DFT results

We ran r2SCAN+rVV10 on intermetallic SrCuBi₂ in P4/nmm, tetragonal and found that its mean Bader effective charge QB of Sr is 1.36 e, its mean Bader effective charge QB of Cu is -0.15 e and its mean Bader effective charge QB of Bi is -0.60 e.
When potassium gallium bromide (KGa₃Br₈) in C2/m, monoclinic is calculated with r2SCAN+rVV10, the electron mass parallel to the b-axis is 0.70 m0, the effective mass of electrons at an angle of 16° to [101] is 1.8 m0 and the effective mass of electrons at an angle of 17° to [101̄] is 5.7 m0.
When TiOF₂ (titanium oxydifluoride) in P4/mmm, tetragonal is calculated with r2SCAN, the energy offset between the first and second valence bands is 0.00 eV.
We ran r2SCAN on intermetallic CuAgZn₅ in P4/mmm, tetragonal and found that its minimum copper–zinc bond distance d_min is 2.44 Å, its closest Zn–Zn contact distance is 2.67 Å and its minimum silver–zinc bond distance d_min is 2.72 Å.
We ran r2SCAN on MnIrPdAl in I-4m2 and found that its unscreened free-carrier plasma energy ħω_p is 3.19 eV, its smallest principal Drude plasma energy ħω_p is 2.88 eV, its energy of the lowest-lying plasmon is 17.34 eV, its quasi-static Q_LSPR (−ε1/ε2) at 633 nm is 0.03, its solar absorptance at zero transmittance is 41 % and its luminous transmittance of a 10 nm thick film is 18 %.
When Sc₃TiC₂Se₂ in P3m1, trigonal is calculated with r2SCAN, the elastic modulus c11 is 258 GPa, the elastic modulus c12 is 70.8 GPa, the elastic modulus c13 is 70.6 GPa, the elastic modulus c33 is 270 GPa, the elastic modulus c44 is 99.9 GPa and the elastic modulus c14 is 3.5 GPa.
We ran r2SCAN on intermetallic CuZn₂ in C2/m, monoclinic and found that its ρλ along the worst axis is 9.57 ×10⁻¹⁶ Ω m².
When protactinium ruthenium vanadium oxide (PaRuV₂O₈) in Cmmm, orthorhombic is calculated with r2SCAN+U, the ΔHf is -2.6 eV per atom.
When C₁₃H₁₄N₂O₅S in P1̄, triclinic is calculated with r2SCAN+rVV10, the mean Bader effective charge QB of C is 0.43 e, the mean Bader effective charge QB of H is 0.23 e, the mean Bader effective charge QB of O is -1.23 e, the mean Bader effective charge QB of N is -1.29 e and the mean Bader effective charge QB of S is -0.01 e.
We ran r2SCAN+rVV10 on europium indium chloride (EuInCl₃) in Cmcm, orthorhombic and found that its volume is 30 Å3/atom.
When intermetallic BaPtIn₅ in P4/mmm, tetragonal is calculated with r2SCAN, the hyperbolic window width is 0.00 eV and the average imaginary part of the interband relative permittivity (800–2500 nm) is 40.
When ScTiCu₄ZnGa in P4/mmm, tetragonal is calculated with r2SCAN, the Sc 3d orbital occupancy per atom is 2.1, the occupied Sc 3d band center relative to the Fermi level is -2.25 eV, the Ti 3d orbital occupancy per atom is 3.2, the occupied Ti 3d band center relative to the Fermi level is -1.95 eV, the Cu 3d orbital occupancy per atom is 9.7 and the occupied Cu 3d band center relative to the Fermi level is -3.46 eV.
When intermetallic Mg₄Ni₃Sn₈ in P4̄m2, tetragonal is calculated with r2SCAN, the interband ε2 at 0.5 eV is 122, the interband ε2 at 0.75 eV is 60, the interband ε2 at 1 eV is 49, the interband ε2 at 1.25 eV is 38, the interband ε2 at 1.5 eV is 30 and the interband ε2 at 2 eV is 23.
When Zr₂Si₂TeSe in P4mm, tetragonal is calculated with r2SCAN, the closest Si–Si contact distance is 2.57 Å, the minimum zirconium–selenium bond distance d_min is 2.77 Å, the minimum zirconium–silicon bond distance d_min is 2.80 Å and the minimum zirconium–tellurium bond distance d_min is 2.93 Å.
We ran r2SCAN+rVV10 on Sr₅Bi₂OS in P4/mmm, tetragonal and found that its elastic modulus c11 is 88.9 GPa, its elastic modulus c12 is 19.4 GPa, its elastic modulus c13 is 22.4 GPa, its elastic modulus c33 is 89.0 GPa, its elastic modulus c44 is 25.5 GPa and its elastic modulus c66 is 31.3 GPa.
We ran HSE06 on Na3MnCr3S8 in R-3m and found that its calculated VBM–CBM gap is 0.8 eV.
We ran r2SCAN on intermetallic ThAu₂Hg in Fm3̄m, cubic and found that its ΔHf is -0.6 eV per atom.
When Y5Pd4Ag in P4/mmm is calculated with r2SCAN, the average atomic basin volume of yttrium from Bader analysis is 15.8 Å3, the average atomic basin volume of palladium from Bader analysis is 27.7 Å3 and the average atomic basin volume of silver from Bader analysis is 28.9 Å3.
When sodium plutonium oxide (Na₂PuO₄) in Pbam, orthorhombic is calculated with r2SCAN, the volume is 13 Å3/atom.
We ran r2SCAN on intermetallic Rh₄Ir₂Pd in R3̄m, rhombohedral and found that its hyperbolic window width is 0.00 eV and its average imaginary part of the interband relative permittivity (800–2500 nm) is 87.
When calcium gold germanide (Ca₂Au₃Ge₂) in C2/m, monoclinic is calculated with r2SCAN, the absolute value of the nuclear quadrupole coupling constant of germanium is 43.4 MHz and the Ge NQR frequency ν_NQR (highest line) is 7.06 MHz.
When Ce₂Pt₄Si₂P in Cm, monoclinic is calculated with r2SCAN, the average atomic basin volume of cerium from Bader analysis is 19.2 Å3, the average atomic basin volume of platinum from Bader analysis is 22.9 Å3, the average atomic basin volume of silicon from Bader analysis is 12.1 Å3 and the average atomic basin volume of phosphorus from Bader analysis is 15.3 Å3.
When intermetallic Nb₃V₈Sn in P3m1, trigonal is calculated with r2SCAN, the lightness (L*) is 81, the colour parameter a* is 0.00, the CIELAB yellow-blue coordinate b* is 0.00 and the CIELAB chroma is 1.
We ran r2SCAN on La2Co2P2N in C2/m and found that its La 5d orbital occupancy per atom is 2.0, its occupied La 5d band center relative to the Fermi level is -3.06 eV, its La 4f orbital occupancy per atom is 0.2, its occupied La 4f band center relative to the Fermi level is -1.99 eV, its Co 3d orbital occupancy per atom is 7.8 and its occupied Co 3d band center relative to the Fermi level is -2.42 eV.
When C₁₀H₈I₂N₂O₂Pb in C2/c, monoclinic is calculated with r2SCAN+rVV10, the average atomic basin volume of nitrogen from Bader analysis is 9.8 Å3, the average atomic basin volume of hydrogen from Bader analysis is 6.3 Å3, the average atomic basin volume of lead from Bader analysis is 25.7 Å3, the average atomic basin volume of carbon from Bader analysis is 10.8 Å3, the average atomic basin volume of oxygen from Bader analysis is 14.2 Å3 and the average atomic basin volume of iodine from Bader analysis is 52.2 Å3.
When strontium carbide (SrC₈) in P6/mmm, hexagonal is calculated with r2SCAN, the shear modulus G is 94.0 GPa, the elastic modulus is 232 GPa, the Poisson's coefficient ν is 0.24, the calculated density is 2.93 g/cc, the B is 94.0 GPa and the A^U is 23.
We ran r2SCAN on intermetallic La₂CoIn in P4/mmm, tetragonal and found that its magnetic moment per atom is 0.2 μB per atom.
When nickel aluminum phosphide (Ni₈AlP₂) in Immm, orthorhombic is calculated with r2SCAN, the minimum nickel–phosphorus bond distance d_min is 2.24 Å and the minimum nickel–aluminum bond distance d_min is 2.39 Å.
We ran r2SCAN on intermetallic BaPdPtIn₂ in P4/nmm, tetragonal and found that its minimum palladium–indium bond distance d_min is 2.71 Å, its minimum platinum–indium bond distance d_min is 2.72 Å and its minimum barium–palladium bond distance d_min is 3.50 Å.
We ran r2SCAN+rVV10 on magnesium cadmium selenide (MgCdSe₂) in Pc, monoclinic and found that its EFG Vzz (Mg) is 1.49 ×10²¹ V/m², its asymmetry parameter of the electric field gradient at Mg is 0.10, its absolute value of the nuclear quadrupole coupling constant of magnesium is 7.18 MHz, its Mg NQR frequency ν_NQR (highest line) is 2.15 MHz, its EFG Vzz (Cd) is 3.03 ×10²¹ V/m² and its asymmetry parameter of the electric field gradient at Cd is 0.72.
We ran r2SCAN on Ti2VZn2 in C2/m and found that its mean Bader effective charge QB of Ti is 0.77 e, its mean Bader effective charge QB of V is -0.12 e and its mean Bader effective charge QB of Zn is -0.72 e.
When strontium indium germanide (SrIn₂Ge₂) in P3̄m1, trigonal is calculated with r2SCAN, the shear modulus G is 29.5 GPa, the elastic modulus is 73.5 GPa, the Poisson's coefficient ν is 0.25, the calculated density is 5.74 g/cc, the B is 47.8 GPa and the A^U is 0.30.